Computed values

acac/Mo(110), 1.75 nm² cell, acac: acetylacetonate by optB88-vdW//rev-vdW-DF2 (remark: not checked against measurements) => mean formation energy per adsorbate at 0.6 per nm², referenced to CH4(g), H2O(g) and H2(g) 2.05 eV, mean formation energy per adsorbate at 1.1 per nm², referenced to CH4(g), H2O(g) and H2(g) 2.01 eV, mean formation energy per adsorbate at 1.7 per nm², referenced to CH4(g), H2O(g) and H2(g) 2.01 eV, mean formation energy per adsorbate at 2.3 per nm², referenced to CH4(g), H2O(g) and H2(g) 2.08 eV, mean formation energy per adsorbate at 2.9 per nm², referenced to CH4(g), H2O(g) and H2(g) 2.21 eV
NH2 adlayer/MoSi2(10-11) (hexagonal phase, Si-terminated), 1.07 nm² cell by optB88-vdW//rev-vdW-DF2 (remark: not checked against measurements; the surface itself rearranges; lies above a mixture of thinner and denser layers in rev-vdW-DF2) => integral formation energy per adsorbate at 5.6 nm⁻², NH3(g)/H2(g) references -0.86 eV
adlayer of atomic Ti on Si/Ti-terminated C54-TiSi2(131) (axes a < b < c), 1.11 nm² cell by RPBE//rev-vdW-DF2 (remark: not checked against measurements) => integral formation energy per adsorbate at 0.9 nm⁻², Ti(s) reference 0.27 eV
CH3O-covered Si-terminated MnP-type RhSi(011) (cell setting b < a < c), 1.58 nm² cell by r2SCAN+rVV10//rev-vdW-DF2 (remark: not checked against measurements; the surface itself rearranges) => mean formation energy per adsorbate at 6.3 per nm², referenced to CH4(g), H2O(g) and H2(g) 0.01 eV, mean formation energy per adsorbate at 7.6 per nm², referenced to CH4(g), H2O(g) and H2(g) 0.15 eV, mean formation energy per adsorbate at 8.8 per nm², referenced to CH4(g), H2O(g) and H2(g) 0.31 eV, mean formation energy per adsorbate at 10.1 per nm², referenced to CH4(g), H2O(g) and H2(g) 0.47 eV
adlayer of TiCp on Si-terminated TiSi(210) (axes b < c < a), 0.97 nm² cell by RPBE//rev-vdW-DF2 (remark: not checked against measurements; the program warned about an electronic state) => E_f per adsorbate at 3.1 nm⁻² (average, referenced to Ti(s), CH4(g) and H2(g)) 5.65 eV
OH adlayer on the Rh(111) surface, 1.01 nm² cell by RPBE//rev-vdW-DF2 => integral formation energy per adsorbate at 1.0 nm⁻², H2O(g)/H2(g) references 0.54 eV, integral formation energy per adsorbate at 4.0 nm⁻², H2O(g)/H2(g) references 0.42 eV, integral formation energy per adsorbate at 7.9 nm⁻², H2O(g)/H2(g) references 0.40 eV, integral formation energy per adsorbate at 11.9 nm⁻², H2O(g)/H2(g) references 0.55 eV, integral formation energy per adsorbate at 13.9 nm⁻², H2O(g)/H2(g) references 0.67 eV, integral formation energy per adsorbate at 15.9 nm⁻², H2O(g)/H2(g) references 0.73 eV
OH adlayer on the Si-terminated Mo5Si3(110) surface, 1.01 nm² cell by r2SCAN+rVV10//rev-vdW-DF2 (remark: not checked against measurements) => integral formation energy per adsorbate at 1.0 nm⁻², H2O(g)/H2(g) references -1.08 eV, integral formation energy per adsorbate at 4.0 nm⁻², H2O(g)/H2(g) references -1.02 eV, integral formation energy per adsorbate at 6.0 nm⁻², H2O(g)/H2(g) references -1.00 eV, integral formation energy per adsorbate at 8.0 nm⁻², H2O(g)/H2(g) references -1.00 eV, integral formation energy per adsorbate at 9.9 nm⁻², H2O(g)/H2(g) references -1.00 eV, integral formation energy per adsorbate at 11.9 nm⁻², H2O(g)/H2(g) references -0.97 eV
SiH3 adsorbed on Co/Si-terminated CoSi(100), 1.17 nm² cell by r2SCAN+rVV10//rev-vdW-DF2 (remark: not checked against measurements; at best metastable in rev-vdW-DF2; the slab's lower magnetic state isn't used) => integral formation energy per adsorbate at 7.7 nm⁻², SiH4(g)/H2(g) references -0.81 eV, integral formation energy per adsorbate at 10.2 nm⁻², SiH4(g)/H2(g) references -0.19 eV